First-principles data

CeCl2F6 in Imm2; r²SCAN+rVV10; density ρ 3.69 g/cc; formation energy with respect to competing phases 122 meV atom⁻¹; cohesive energy of the solid 3.71 eV per atom
OsRhSb3Th3 in P3m1; HSE06 hybrid DFT; calculated electronic band gap 0.26 eV